First-principles data

Formula	System	Method	Remark	Result
reaction Ru(EtCp)2* → Ru(cyclo[C(CHCH3)CHCHCHCH])(EtCp)* + H* on Ru(0001) precovered with 1.3 (EtCp) per nm²	surface cell area 1.59 nm²	harmonic transition-state theory on rev-vdW-DF2	this method missed its lab check on clean surfaces' barriers; any barrier to entering the layer is left out; may be too fast, as any rise to the separated fragments isn't counted	log10 of the reaction probability per collision from the gas (300 °C, if the layer doesn't block it) 0.0
the reaction CH3CH(CH3)OH* → CH3CH(CH2)OH* + H* on Ir(111) precovered with 11.6 F per nm²	1.03 nm² cell	harmonic transition-state theory on optB88-vdW//rev-vdW-DF2	the same calculation in rev-vdW-DF2 missed its lab check on clean surfaces' barriers; any barrier to entering the layer is left out; may be too fast, as any rise to the separated fragments isn't counted	log10 of the reaction probability per collision from the gas (300 °C, if the layer doesn't block it) 0.0
reaction CuCl* → Cu* + Cl* on Al-terminated θ-CuAl2(001) precovered with 15.7 Al per nm²	surface cell area 1.46 nm²	harmonic transition-state theory on optB88-vdW//rev-vdW-DF2	the same calculation in rev-vdW-DF2 missed its lab check on clean surfaces' barriers; the surface itself rearranges	log10 of the reaction probability per collision from the gas (300 °C) 0.0
HCN* → CH* + N* on Rh(111) precovered with 2.0 CN/nm²	surface cell area 1.01 nm²	harmonic transition-state theory on rev-vdW-DF2	this method missed its lab check on clean surfaces' barriers; any barrier to entering the layer is left out	log10 of the reaction probability per collision from the gas (300 °C, if the layer doesn't block it) 0.0
reaction Mo(CH2CHCH2)Cp(CO)2* → Mo(cyclo[CCHCHCHCH])(CH2CHCH2)(CO)2* + H* on Mo(110) precovered with 1.7 (Cp) per nm²	surface cell area 1.75 nm²	harmonic transition-state theory on RPBE//rev-vdW-DF2	may be too fast, as any rise to the separated fragments isn't counted	log10 of the reaction probability per collision from the gas (300 °C, if the layer doesn't block it) -5.8
the reaction Al(C2H5)3* → Al(C2H5)2* + C2H5* on Al/Ni-terminated NiAl(110) precovered with 2.1 CH2CHCH2 per nm²	0.94 nm² cell	harmonic transition-state theory on RPBE//rev-vdW-DF2	only an estimate, as no saddle converged; may be too fast, as any rise to the separated fragments isn't counted	log10 of the reaction probability per collision from the gas (300 °C, if the layer doesn't block it) -15.7